First-principles data

Calculations on the (100) surface of ZrTa2N [P4/nmm] (6.6 Å film) with BEEF-vdW yield a DOS within ~0.2 eV of EF of 0.857 states/eV per atom. With DFT (r2SCAN), we obtain for the neutral Va_{Ti} defect (site 1 of 2) in Al4Ti3C6 [R-3m] (periodic cell with 52 atoms) an average nearest-neighbor outward relaxation at the defect site of 0.089 Å and a largest displacement of a host atom of 0.089 Å. With DFT (r2SCAN), we obtain for CrMnSb2O8 [Cmmm] (remark: not the ground state) a lattice parameter a of 6.418 Å, a lattice constant b of 6.756 Å and a length of lattice vector c of 6.091 Å. With hybrid DFT (HSE06), we obtain for a (001)-oriented film of ScIrAl2 (thickness ≈ 14 Å, indices referred to the ordered cell, Si substituted for the outermost Al) a DOS within ~0.2 eV of EF of 0.358 states/eV per atom. Calculations on the (010) surface of Fe4Co3PtNi2 [Amm2] (5.4 Å film) with MACE-MPA-0 (machine-learned potential) yield a surface energy of 2.3 J m⁻². With SevenNet-0 (machine-learned potential), we obtain for the (100) surface of CrCo3 [I4/mmm] (3.5 Å film) a surface energy of 2.1 J m⁻². Calculations on the (110) surface of BaSr2CrF8 [P-1] (10.6 Å film) with DFT (r2SCAN) yield a maximum site-projected spin moment of 3.268 μ_B. With DFT-LDA, we obtain for a (11-20) slab of CaMg5P4 [P-3m1] (film thickness 4.2 Å) a theoretical Eg of 1.3 eV. With SevenNet-l3i5 (machine-learned potential), we obtain for the Cd_{Al} defect in Ga4AlAsSb4 [R3m] (site fraction 1/4) a substitutional energy of 0.3 eV. With TM, we obtain for the neutral Va_{Ta} defect in Sr2TaNbO6 [P4/mmm] (periodic cell with 40 atoms) a DOS within ~0.4 eV of EF of 0.154 states/eV per atom. With HISS, we obtain for Mg substituting for Ti in TiAl2 [I41/amd] (25% Mg) a DOS within ~0.4 eV of EF of 0.288 states/eV per atom. With DFT (r2SCAN), we obtain for a (11-20) slab of Ru2Ni2Cu3 [R3m] (film thickness 3.9 Å) (remark: doubtful) a net magnetization of 0.7 μ_B/atom.